1. tetragonal RhCu$_{3}$(1 0 0) surface (space group I4/mmm), 5.5 Å film: r2SCAN work function Φ 4.77 eV
2. cubic La$_{2}$RuPd(1 1 0) surface (space group Fm$\bar{3}$m), 7.5 Å film: optB88-vdW work function Φ 3.41 eV
3. tetragonal molybdenum monophosphide(1 1 0) surface (space group I4$_{1}$md), 6.8 Å film: r2SCAN work function Φ 4.32 eV
4. rhombohedral Pd$_{4}$Ag(10$\bar{1}$1) surface (space group R$\bar{3}$m), 9.5 Å film: HSE06 work function Φ 4.87 eV
5. MgIr8, (110) film, about 12 Å thick ({100} on the underlying cubic axes): HISS work function Φ 5.50 eV
6. BaCa2Sn (space group Cmcm), (001) surface, 13.5 Å film: PBEsol work function Φ 2.40 eV
7. tetragonal Cd$_{4}$FeOSe$_{4}$(1 0 0) surface (space group I$\bar{4}$), 13.6 Å film: PBEsol work function Φ 4.77 eV
8. hexagonal ZrTa$_{2}$(10$\bar{1}$0) surface (space group P6$_{3}$/mmc), 14.4 Å film: LDA work function Φ 3.52 eV
9. orthorhombic dinickel boride(0 0 1) surface (space group Pnma), 12.5 Å film: MS1 work function Φ 4.85 eV
10. layered LiMoO$_{2}$(10$\bar{1}$0) surface (space group R$\bar{3}$m), 4.8 Å film: r2SCAN (remark: doubtful) work function Φ 3.49 eV
11. tetragonal Ru$_{2}$NiCuAl$_{4}$(1 0 0) surface (space group I4mm), 10.0 Å film: HSE12s work function Φ 4.92 eV
12. hexagonal MgYAl(10$\bar{1}$0) surface (space group P$\bar{6}$2m), 12.6 Å film: HSE12s work function Φ 3.29 eV
13. rhombohedral Ti$_{2}$RhC(11$\bar{2}$0) surface (space group R$\bar{3}$m), 8.9 Å film: HSE12 work function Φ 3.45 eV
14. tetragonal Hf$_{2}$CoN$_{2}$(0 0 1) surface (space group I4/mmm), 17.4 Å film: PBEsol work function Φ 2.86 eV
15. orthorhombic Nb$_{2}$WRuO$_{8}$(0 1 0) surface (space group Cmmm), 6.9 Å film: LDA work function Φ 5.17 eV
16. monoclinic Ca₂RhGeSn (space group #12), (010)-oriented surface, 4.4 Å film: PBEsol work function Φ 3.33 eV
17. FeCo3Ga2 (space group P4/mmm), (101) surface, 5.4 Å film: r2SCAN work function Φ 4.18 eV
18. tetragonal Pt$_{4}$Ni$_{3}$Sn(1 0 0) surface (space group I4/mmm), 7.8 Å film: HSE06 (remark: doubtful) work function Φ 4.74 eV
19. Ta6RhPt5 (space group Immm), (001) surface, 5.9 Å film: SCAN+rVV10 work function Φ 4.79 eV
20. tetragonal La$_{3}$Zn$_{2}$(1 0 1) surface (space group I4/mmm), 3.7 Å film: LDA work function Φ 2.97 eV
21. BaPdAgZn (space group R3m), (11-20) surface, 4.5 Å film: r2SCAN (remark: doubtful) work function Φ 3.29 eV
22. cubic PdNiIn$_{2}$(1 1 0) surface (space group Fm$\bar{3}$m), 4.5 Å film: LDA work function Φ 4.61 eV
23. Hf2InC (space group R3m), (11-20) surface, 4.9 Å film: HSE06 work function Φ 3.58 eV
24. La$_{2}$AgSi, (010) surface slab, about 9 Å thick (on the ordered crystal's own axes), with Li for the outermost Ag: PBEsol work function Φ 2.87 eV